| crystal | space group | system | method | remark | result |
|---|---|---|---|---|---|
| Re | P6<sub>3</sub>/mmc | freestanding [2-1-10]-oriented nanowire, 0.97 nm in diameter,, 14 atoms per period | PBEsol on rescaled r²SCAN geometries | this method missed its lab check on elements' work functions | workfunction ϕ 4.73 eV |
| initially bare Ru(10-10), after adsorbing 6.5 I per nm² | - | 0.92 nm² cell | rev-vdW-DF2//r²SCAN+rVV10 | its electronic state is in doubt; r2SCAN+rVV10 missed its lab check on level shifts; r2SCAN+rVV10's magnetism here may be an artefact | vacuum level relative to the Fermi level 4.31 eV; modification-induced work function change, ΔΦ -0.71 eV |
| Ir(111) precovered with 0.25 ML O at fcc hollow sites in a (2×2) arrangement, plus 11.8 adsorbed F per nm² | - | 1.02 nm² surface cell | RPBE//r²SCAN+rVV10 | a rebuilt layer, which a real surface needn't reach; r2SCAN+rVV10 missed its lab check on level shifts; r2SCAN+rVV10's magnetism here may be an artefact | vacuum level relative to the Fermi level 8.14 eV; modification-induced work function change, ΔΦ 2.71 eV |
| NiSi | Pnma | freestanding [010]-oriented nanowire, 2.04 nm in diameter,, 92 atoms per unit cell, composition Ni<sub>46</sub>Si<sub>46</sub> | r²SCAN | this method missed its lab check on elements' work functions | workfunction ϕ 4.74 eV |